First-principles data

reconstructed bare m-HfO2 (001), with O swapped for 2 F at 2.8 nm⁻², recoil ejection of HfF2 from the surface, outward-normal kick to the whole HfF2 group incl. shared ligands, 4 Hf-O and 2 F-Hf bonds to the surface, Hf 1.21 Å below the highest atom, 1.06 nm² cell, 0 K, one trajectory, 21.6 eV recoil, departing fragment = kicked atoms plus ligands that stayed on them, minus any that broke away by r2SCAN molecular dynamics => drag-back force on the escaping fragment at 113.37 fs 3.60 eV/Å, drag-back force on the escaping fragment at 140.59 fs 3.56 eV/Å, drag-back force on the escaping fragment at 169.65 fs -0.02 eV/Å, drag-back force on the escaping fragment at 201.2 fs -1.58 eV/Å